Ba(BF$_4$)F (Pmn2$_1$), holes in the valence band | HSE06 + SOC (remark: The holes are so heavy that they may hop rather than move in bands, which the calculation assumes) | Seebeck coefficient at 600 K and a carrier concentration of 1e+18 cm⁻³ 865 μV K⁻¹ | Seebeck coefficient at 600 K and a carrier concentration of 1e+19 cm⁻³ 667 μV K⁻¹ | Seebeck coefficient at 600 K and a carrier concentration of 1e+20 cm⁻³ 468 μV K⁻¹ | Seebeck coefficient at 600 K and a carrier concentration of 1e+21 cm⁻³ 267 μV K⁻¹